Simulation summary

formula, space group, functional, L* value, "CIELAB a* (+ red, − green)", CIE 1976 b* coordinate, CIELAB chroma
Ag3Au4Ge, "I4/mmm, tetragonal", r2SCAN, 87, -2, 5, 5
Sc2Mo4Si5, "Ibam, orthorhombic", r2SCAN, 77, 1, 1, 1
Nb3W2Mo3, "Immm, orthorhombic", r2SCAN, 81, 2, -2, 2
ZrCu6In6, "Immm, orthorhombic", r2SCAN, 80, 1, -5, 5